Q: What does r2SCAN with half a core hole give for an O atom (of a hydroxyl; neighbours Ga at 1.86 Å (which has 5 O), In at 2.16 Å (5 O); H at 1.026 Å; 1.03 Å from the defect) at interstitial H (charge +1; as a hydroxyl; nearest metals In at 2.3 Å, Ga at 2.4 Å, Ga at 2.7 Å, In at 3.0 Å and In at 3.2 Å) in amorphous InGaO_x (In/Ga = 2/1) (remark: such values missed their lab check; a learned potential made the glass)?
A: The shift in the O K-edge absorption threshold with respect to the same atom without the defect is 1.95 eV and the O K-edge XAS centroid shift vs. the same atom in the defect-free structure is 1.69 eV.

Q: What does r2SCAN with half a core hole give for an O atom (neighbours Ga at 1.89 Å (which has 4 O), In at 2.25 Å (5 O), In at 2.29 Å (5 O), In at 2.36 Å (5 O); 2.66 Å from the defect) at an O vacancy (charge +2; the missing O was bonded to 1 In, 1 Ga and 1 Zn; nearest metals In at 2.2 Å, Zn at 2.7 Å, Ga at 2.8 Å, Zn at 3.0 Å and Zn at 3.2 Å) in reduced-density amorphous InGaZnO4 (ρ = 5.24 g cm⁻³) (remark: such values missed their lab check; a learned potential made the glass)?
A: The shift in the O K-edge absorption threshold with respect to the same atom without the defect is -0.26 eV and the O K-edge XAS centroid shift vs. the same atom in the defect-free structure is -0.16 eV.